Simulation summary

Within PBEsol, ordered W0.5Mo0.5C in #194 (+1.5% (0001) biaxial strain, out-of-plane dimension fixed) is found to have an average nearest-neighbour interatomic distance of 2.205 angstrom, a shortest W–neighbor distance in the first coordination shell of 2.224 angstrom and a longest center-to-vertex distance in the W coordination polyhedron of 2.224 angstrom. tungsten cobalt arsenide (WCoAs) in #129 (constrained to the MnCoAs lattice) was studied in LDA, where its average nearest-neighbour interatomic distance equals 2.286 angstrom and its avg. NN distance at the W site (9 neighbors) equals 2.621 angstrom. Within PBE, indium gallium aluminum nitride (In3Ga2AlN6) in #8 (uniaxial ε_[001] = +1%, ε_⊥ = 0) is found to have an average nearest-neighbour interatomic distance of 2.022 angstrom, a shortest N–neighbor distance in the first coordination shell of 1.916 angstrom and a longest center-to-vertex distance in the N coordination polyhedron of 2.252 angstrom. bismuth cobalt nickel oxide (Bi2CoNiO6) in #99 (uniaxial ε_[001] = +2%, ε_⊥ = 0) was studied in rev-vdW-DF2, where its average nearest-neighbour interatomic distance equals 1.986 angstrom, its shortest Co–neighbor distance in the first coordination shell equals 1.830 angstrom and its longest center-to-vertex distance in the Co coordination polyhedron equals 1.885 angstrom. Ba2SbI in #123 (+2.4% (001) biaxial strain, out-of-plane dimension fixed) was studied in PBE, where its average nearest-neighbour interatomic distance equals 3.508 angstrom, its shortest Ba–neighbor distance in the first coordination shell equals 3.508 angstrom and its longest center-to-vertex distance in the Ba coordination polyhedron equals 3.674 angstrom. lead germanide (PbGe3) in #8 (constrained to the SnGe3 lattice) was studied in PBEsol, where its average nearest-neighbour interatomic distance equals 2.499 angstrom and its avg. NN distance at the Pb site (4 neighbors) equals 2.765 angstrom. Within PBEsol, a sheet of Hf2TiS6 (+0.5% biaxial strain in its plane) is found to have an average nearest-neighbour interatomic distance of 2.471 angstrom, a vertical distance between the top and bottom atoms of 2.938 angstrom, a shortest Ti–neighbor distance in the first coordination shell of 2.425 angstrom and a longest center-to-vertex distance in the Ti coordination polyhedron of 2.445 angstrom. Within PBEsol, fluorite-type PtSn2 (constrained to the PtIn2 lattice) is found to have an average nearest-neighbour interatomic distance of 2.760 angstrom and an avg. NN distance at the Sn site (4 neighbors) of 2.760 angstrom. ScInB2O6 in #148 (uniaxial ε_[1-100] = +2.4%, ε_⊥ = 0) was studied in PBEsol, where its average nearest-neighbour interatomic distance equals 1.542 angstrom, its shortest In–neighbor distance in the first coordination shell equals 2.189 angstrom and its longest center-to-vertex distance in the In coordination polyhedron equals 2.220 angstrom. Within r2SCAN, ordered ScGa0.5Al0.5O3 in #8 (constrained to the In2GaAlO6 lattice) is found to have an average nearest-neighbour interatomic distance of 1.952 angstrom. In3P2As in #21 (uniaxial ε_[010] = +1.5%, ε_⊥ = 0) was studied in PBE, where its average nearest-neighbour interatomic distance equals 2.613 angstrom, its shortest In–neighbor distance in the first coordination shell equals 2.600 angstrom and its longest center-to-vertex distance in the In coordination polyhedron equals 2.670 angstrom. the Gd-Zn-Tl compound GdZnTl in #194 (+1.6% (0001) biaxial strain, out-of-plane dimension fixed) was studied in PBEsol, where its average nearest-neighbour interatomic distance equals 2.921 angstrom, its shortest Tl–neighbor distance in the first coordination shell equals 2.744 angstrom and its longest center-to-vertex distance in the Tl coordination polyhedron equals 2.744 angstrom. Within PBE, TiSi3O8 in C2 (on the lattice of Si3GeO8) is found to have an average nearest-neighbour interatomic distance of 1.644 angstrom and an avg. NN distance at the Ti site (4 neighbors) of 1.814 angstrom. Within PBE, the Ag-Al compound AgAl7 in #166 (constrained to the CuAl7 lattice) is found to have an average nearest-neighbour interatomic distance of 2.780 angstrom and an avg. NN distance at the Ag site (12 neighbors) of 2.821 angstrom. 3C-Ag was studied in PBE (remark: doubtful), where its average nearest-neighbour interatomic distance equals 2.932 angstrom and its avg. NN distance at the Ag site (12 neighbors) equals 2.932 angstrom. cadmium indium oxide (CdIn2O4) in #227 (constrained to the CdGa2O4 lattice) was studied in PBE, where its average nearest-neighbour interatomic distance equals 2.070 angstrom and its avg. NN distance at the In site (6 neighbors) equals 2.091 angstrom.